Calculated properties

Within DFT-PBE, W$_2$TiRuO$_8$ (space group P2/m, No. 10) (+3% equibiaxial strain in (001)) is found to have a density of states within about 0.4 eV of the Fermi energy of 0.489 states/eV per atom, an E$_{strained}$ − E$_{unstrained}$ of 14.38 meV atom⁻¹ and an avg. in-plane stress (+ = tension) of 6.976 GPa.